Simulation summary

HSE06 (relaxed in HSE06) run on H_i in a-In-Ga-Sn-O (In:Ga:Sn = 1:1:1) (remark: a learned potential made the glass; not checked against measurements) finished: standard deviation over sites of the lowest single-hop barrier for proton transfer to another O, charge +1 = 0.31 eV
HISS run on O-site F dopant in amorphous InGaZnO (In/Ga/Zn = 1/2/1) (remark: a learned potential made the glass; not checked against measurements; a lower hop is often missed; one hop doesn't show how mobile it is) finished: standard deviation across sites of the lowest single-hop activation energy of F, charge +1 = 0.38 eV
HISS run on H_i in a-Ga-Sn-Zn-O (Ga:Sn:Zn = 1:2:4) (remark: a learned potential made the glass; not checked against measurements; a larger cell would probably lower r2SCAN's barrier at some sites) finished: σ over sites of the lowest single-hop barrier for metal-bonded H to hydroxyl, charge -1 = 0.56 eV
HISS run on interstitial H in amorphous In-Sn-Zn oxide (In:Sn:Zn = 3:1:2) (remark: a learned potential made the glass; not checked against measurements; only 6 of 18 sites gave a value; in r2SCAN it would probably ionise first at some sites; a larger cell would probably lower r2SCAN's barrier at most sites) finished: σ over sites of the lowest single-hop barrier for metal-bonded H to hydroxyl, charge -1 = 0.37 eV
HSE06 (relaxed in HSE06) run on interstitial Cl in a-InGaZnO₄ at a reduced density of 5.53 g/cm³ (remark: a learned potential made the glass; not checked against measurements; a lower hop is often missed; one hop doesn't show how mobile it is) finished: standard deviation across sites of the lowest single-hop activation energy of Cl, charge -1 = 0.38 eV
HSE06 run on F_i in a-In-Ga-Zn-O (In:Ga:Zn = 1:3:2) (remark: a learned potential made the glass; not checked against measurements; a lower hop is often missed; one hop doesn't show how mobile it is) finished: standard deviation across sites of the lowest single-hop activation energy of F, charge -1 = 0.32 eV
HSE06 (relaxed in HSE06) run on O_i in a-In-Ga-Zn-O (In:Ga:Zn = 4:2:3) (remark: a learned potential made the glass; not checked against measurements; it may sooner change its charge at most sites; a lower hop is often missed) finished: standard deviation over sites of the lowest single-hop barrier (charge 0, the O-O bond passes to another pair of O) = 0.23 eV
HSE06 run on interstitial H in amorphous In-W oxide (In:W = 14:1) (remark: a learned potential made the glass; not checked against measurements) finished: standard deviation over sites of the lowest single-hop barrier for proton transfer to another O, charge +1 = 0.24 eV